PET-OMat-S (machine-learned potential) gives GaRu$_{2}$Cr [No. 225] (on the lattice of CrMn2Ga) a frequency of the lowest Γ-point optical mode (negative values denote imaginary frequencies) of 232.7 1/cm. WC gives SrCa2F6 [P-31m] (+0.8% biaxial strain in the (0001) plane) a mean atomic volume of 17 Å³ per atom. SevenNet-l3i5 (machine-learned potential) predicts that Cu3Rh2Pt [P3m1] has a formation energy from the elements of 0.0 eV atom⁻¹. DFT-PBEsol gives WNbAs₂P₂ [Cm] a bulk modulus K of 166 GPa.